DFT results

- TiNb2Al9 [Fmmm], germanium dopant on an aluminum site (GeAl) (site 4 of 4), 1/27 substitution: PBEsol density of states within about 0.4 eV of the Fermi level 0.262 states/eV per atom